K3P11 [Pbcn] | r²SCAN+rVV10 | lattice vibrational free energy at 50 K: 44 meV per atom | lattice vibrational free energy at 100 K: 41 meV per atom | lattice vibrational free energy at 200 K: 24 meV per atom | lattice vibrational free energy at 298 K: -1 meV per atom | lattice vibrational free energy at 600 K: -120 meV per atom | lattice vibrational free energy at 1000 K: -335 meV per atom
HfNi3 [R-3m, no. 166] | r²SCAN + spin-orbit coupling (remark: The undoped crystal's own electrons and holes change the coefficient by 10 μV/K or more up to 10²¹ per cm³ at 300 K, up to 10²¹ at 600 K and up to 10²¹ at 900 K, and the second set's often at heavier doping and lower temperature too. Those values, of which some even have their sign reversed, hang on the overlap, and on giving electrons and holes the same relaxation time. HSE06 gives these bands no gap) | intrinsic electron or hole concentration at 300 K: 9.7e+20 per cm³ | intrinsic electron or hole concentration at 600 K: 1.1e+21 per cm³ | intrinsic electron or hole concentration at 900 K: 1.2e+21 per cm³
In2TeSe2 [C2/m, no. 12], T/K = 300 | r²SCAN+rVV10 | median heat-carrier MFP: 11 nm | median speed of heat-carrying phonons: 1.5 km s⁻¹ | thermal-conductivity-weighted median phonon lifetime: 6.1 ps
Sn2B2O5 [P1, no. 1] | r2SCAN (remark: signs depend on the cell's orientation) | electronic contribution to the electro-optic coefficient r23: -0.12 pm/V | electronic contribution to the electro-optic coefficient r11: -0.73 pm/V | electronic contribution to the electro-optic coefficient r13: -0.06 pm/V | electronic contribution to the electro-optic coefficient r51: -0.06 pm/V | electronic contribution to the electro-optic coefficient r32: 0.09 pm/V | electronic contribution to the electro-optic coefficient r31: -0.28 pm/V